Calculated properties

Q: What does HSE06 on r2SCAN+rVV10 geometries give for a free-standing (101) slab of polar orthorhombic (Pca21) HfO2 with 6 cation layers ([001] polar axis, 1×2 in-plane supercell, 1 extra O²⁻ on the positive surface and 1 missing from the negative surface per 73 Å²) (remark: not checked against measurements; the bare film is only metastable)?
A: The energy change from the bare film (per pair of charges put on the faces, negative if favorable) is -1.837 eV and the change in ionisation energy from the bare film (from the bulk band edge, mean of both faces) is 0.15 eV.